Compound  Space group  Case  Theory  Result
CaAgF3  R3c  (11-20) surface, 11.9 Å film  HISS  calculated minimum direct band gap 5.077 eV
hexagonal La-Ag-Al compound LaAg₂Al₃  P6/mmm, hexagonal  neutral native Al interstitial (Alᵢ), pure-element reservoirs, 36-atom supercell  PET-OMAD-S (machine-learned potential)  E_f 1.2 eV
ScCu8Sn3  P3m1  neutral Cu vacancy (site 4 of 4), 36-atom cell  DFT-PBEsol  D(E) averaged from about 0.4 eV below to about 0.4 eV above EF 0.374 states/eV per atom
orthorhombic titanium digermanide  Pnma, orthorhombic  -  TPSS  D(E) averaged from about 0.4 eV below to about 0.4 eV above EF 0.363 states/eV per atom
orthorhombic Sc-Hf-Ag compound ScHfAg (001) surface  Pnma, orthorhombic  18.1 Å thick  HSE03  vacuum work function 3.8 eV
hexagonal Fe₆InGaB (iron indium gallium boride)  P-6, hexagonal  -  DFT (r2SCAN)  net magnetization 1.7 μB/atom
PbOsO3  I41/amd  neutral Os interstitial, 40-atom cell  hybrid DFT (HSE06)  D(E) averaged from about 0.4 eV below to about 0.4 eV above EF 0.399 states/eV per atom
NbMo7  R-3m  neutral Nb-on-Mo antisite (site 1 of 3), 32-atom cell  vdW-DF-C09  D(E) averaged from about 0.4 eV below to about 0.4 eV above EF 0.542 states/eV per atom
tetragonal CsAgCl₂ (001) surface  -  9.7 Å thick  r2SCAN+D4  E_vac − E_CBM 2.4 eV
rhombohedral BaCaBiBr (barium calcium bismuth bromide)  R-3m, rhombohedral  -  DFT (r2SCAN)  E_form -1.7 eV/atom
tetragonal Be-Nb-V compound Be₁₂Nb₁₇V  P4/m, tetragonal  -  DFT (r2SCAN)  unit-cell edge length a 6.476 Å; unit-cell edge length c 10.08 Å
CsCl-type nickel monoaluminide  -  In atom occupying a Ni lattice site (In_Ni), 1 in every 16 substituted  DFT (LDA)  D(E) averaged from about 0.4 eV below to about 0.4 eV above EF 0.386 states/eV per atom